[harmonic transition-state theory on RPBE//rev-vdW-DF2] the reaction Al(N(CH3)2)3* + TiBr4* → Al(N(CH3)2)3Br* + TiBr3* on Al-terminated γ-TiAl(110) (remark: may include the slab's own magnetism; the program warned about an electronic state): common logarithm of the rate constant of the forward reaction in s⁻¹ per site, at 200 °C and unit coverages = 2.5, common logarithm of the rate constant of the forward reaction in s⁻¹ per site, at 300 °C and unit coverages = 4.3, common logarithm of the rate constant of the forward reaction in s⁻¹ per site, at 400 °C and unit coverages = 5.6, log10 of the reverse rate constant in s⁻¹ at 300 °C, per site at unit coverages = 7.6
[harmonic transition-state theory on RPBE//rev-vdW-DF2] dissociation of adsorbed SiH₂OC(CH₃)(CHC(CH₃)(O)) into acac* and SiH₂* on Mo(111), acac: acetylacetonate (remark: the barrier may be too low, as DFT didn't follow the whole path): 200 °C forward rate constant, log10(k/s⁻¹) = 10.1, 300 °C forward rate constant, log10(k/s⁻¹) = 10.7, 400 °C forward rate constant, log10(k/s⁻¹) = 11.0, log10 of the reverse rate constant in s⁻¹ at 300 °C, per site at unit coverages = 5.8
[harmonic transition-state theory on RPBE//rev-vdW-DF2] CHNH₂* → CHNH* + H* on Ru(101̄1): 200 °C forward rate constant, log10(k/s⁻¹) = 5.8, 300 °C forward rate constant, log10(k/s⁻¹) = 7.1, 400 °C forward rate constant, log10(k/s⁻¹) = 8.0, log10 of the reverse rate constant in s⁻¹ at 300 °C, per site at unit coverages = 0.5
[harmonic transition-state theory on r²SCAN+rVV10//rev-vdW-DF2] CH₃NH(ads) → CH₃N(ads) + H(ads) on Si-terminated Mo₃Si(110) (remark: the same calculation in rev-vdW-DF2 missed its lab check on barriers): 200 °C forward rate constant, log10(k/s⁻¹) = -0.4, 300 °C forward rate constant, log10(k/s⁻¹) = 2.0, 400 °C forward rate constant, log10(k/s⁻¹) = 3.7, log10 of the reverse rate constant in s⁻¹ at 300 °C, per site at unit coverages = 4.5